compound & space group & functional & result \\
\hline
hexagonal Ba2 Cu1 Ni1 Sb2 & No. 187 & r²SCAN+rVV10 & nearest neighbours (Cu–Sb) 2.58 Å; nearest neighbours (Ni–Sb) 2.58 Å; nearest neighbours (Ba–Ni) 3.53 Å \\
La6YMg2 & Fmmm & DFT-r2SCAN & nearest neighbours (La–Mg) 3.42 Å; nearest neighbours (La–Y) 3.52 Å \\
BiPt2O6 & P-31m & DFT-r2SCAN & nearest neighbours (Pt–O) 2.00 Å; nearest neighbours (Bi–O) 2.31 Å \\
triclinic C16H17IN2O3 & No. 2 & r²SCAN+rVV10 & nearest neighbours (H–N) 1.03 Å; nearest neighbours (H–O) 1.03 Å; nearest neighbours (C–H) 1.08 Å; nearest neighbours (C–O) 1.23 Å; nearest neighbours (C–N) 1.33 Å; nearest neighbours (C–C) 1.38 Å \\